Simulation summary

ZrSnPt2S2Se6 [Pm], m/n superlattice, m = 1, n = 1 by r²SCAN+D3(BJ) -> average distance between Sn and its 6 nearest neighbours 2.639 Å, average distance between Zr and its 6 nearest neighbours 2.661 Å